Computed values

Compound, Symmetry, Theory, Remark, "E_mix (ref. MgSn3O4 and MgGe3O4, both P21/m) [meV per atom]"
ordered MgSn1.5Ge1.5O4, Pm, WC, doubtful: the cell and its end members may not have kept one structure, 5.157